Calculated properties

[r2SCAN meta-GGA] EuB4O7 (C2): ρ = 5.02 g/cm^3, energy above the lowest-energy combination of other phases = 10 meV atom⁻¹, atomization energy per atom = 6.68 eV atom⁻¹
[r2SCAN meta-GGA] Sn9Au6Mg5 (R3m): ρ = 8.19 g/cm^3, DOS at E_F = 0.338 per eV per atom
[r2SCAN+rVV10] ThSnOSe2 (P4/nmm): computed E_g^dir = 0.74 eV
[r2SCAN meta-GGA] FeSi-type ZrSb: net spin moment = 0.00 μB per atom
[r2SCAN+rVV10] NbSe2I2 (P-1): ρ = 5.53 g/cm^3, energy above the lowest-energy combination of other phases = -27 meV atom⁻¹, atomization energy per atom = 3.69 eV atom⁻¹
[vdW-DF3-opt2] BiPbO2Br (Cmcm): net spin moment = 0.00 μB per atom
[r2SCAN+rVV10] CrIn2Br4 (Cmce): volume = 31.0 Å3/atom
[r2SCAN meta-GGA] Cd2PdBa5 (Fmmm): net spin moment = 0.02 μB per atom
[r2SCAN+rVV10] Ru2RbO4F3 (C2): net spin moment = 0.00 μB per atom
[r2SCAN meta-GGA] Li2SiO3 (C2/c): electronic part of the relative permittivity at the r²SCAN level = 3.08
[GW (G0W0 from r2SCAN)] orthorhombic BaF2 (Pnma): computed E_g = 10.93 eV; vs experiment: BaF2 (Fm-3m): band gap = 10.5 eV
[r2SCAN meta-GGA] Al4Cu8Ni5Gd2 (C2/m): formation energy from the elements = -0.32 eV atom⁻¹
[r2SCAN meta-GGA] TiFeCo2 (Fm-3m): volume = 12.3 Å3/atom
[HSE06 hybrid DFT] Ni3Rb2S4 (Fmmm): computed E_g = 2.27 eV
[GGA-PBE] HfGe2O6 (P-31m): volume = 10.7 Å3/atom
[GGA-PBEsol] In2NaKTe4 (I422): ρ = 5.26 g/cm^3